{"formula": "Fe4Co2MnNi", "sg": "Pmmm, orthorhombic", "case": "superlattice with a 1 + 1 repeat", "xc": "DFT-PBEsol", "remark": "doubtful", "volume [Å³ per atom]": 10.6}
{"formula": "Sn3SSeTe", "sg": "Imm2, orthorhombic", "xc": "PET-OMat-S (machine-learned potential)", "highest zone-centre vibration of the computed cell [cm⁻¹]": 163.4}
{"formula": "PbZnSeTe", "case": "freestanding sheet, two monolayers in the same orientation, selenium above zinc", "xc": "v2-sregTM", "remark": "doubtful", "ionization potential [eV]": 5.43}
{"formula": "Ga3AsSb2", "sg": "F222", "xc": "DFT-r2SCAN", "volume [Å³ per atom]": 21.9}
{"formula": "Pb2Bi2S5", "case": "freestanding sheet, bilayer, 180° twist, S on top of S", "xc": "r2SCAN+rVV10", "electron affinity [eV]": 5.18}
{"formula": "LaBrClI", "sg": "P-1", "case": "2 + 2 superlattice", "xc": "DFT-PBEsol", "hole mass (harmonic mean over directions) [m_e]": 1.010, "shear modulus (Hill average) [GPa]": 15.87, "Young's modulus (Hill average) [GPa]": 40.45, "Poisson's ratio (Hill average)": 0.274, "longitudinal speed of sound in a polycrystal [km/s]": 3.151, "transverse speed of sound in a polycrystal [km/s]": 1.757}
{"formula": "Zn2VS4", "sg": "I-4, tetragonal", "xc": "DFT-PBEsol", "theoretical band gap [eV]": 0.00}
{"formula": "ZrGeO4", "sg": "I41/amd", "xc": "MS2", "remark": "doubtful: it includes the strain energy of another functional's geometry", "energy of formation [eV per atom]": -2.68}